Calculated properties

r2SCAN+U gives Bi2FeGaO6 (P2_1/c) a mean-field transition temperature TMF of 34 K, a paramagnetic Curie temperature θp of -93 K, an energy span of the magnon dispersion of 6.7 meV and a largest spin-wave velocity of 4.0 km s⁻¹.
r2SCAN gives La2Ni3IrGe4 (P-4m2) a mean-field transition temperature TMF of 147 K, a paramagnetic Curie temperature θp of 147 K and an energy span of the magnon dispersion of 281 meV.
r2SCAN predicts that Tl2MnTe2 (Ibam) has a mean-field transition temperature TMF of 473 K, a paramagnetic Curie temperature θp of -595 K, an energy span of the magnon dispersion of 49 meV and a largest spin-wave velocity of 25 km s⁻¹.
r2SCAN predicts that K2BaOsO5 (Immm) has a mean-field transition temperature TMF of 459 K, a paramagnetic Curie temperature θp of -435 K, an energy span of the magnon dispersion of 156 meV and a largest spin-wave velocity of 92 km s⁻¹.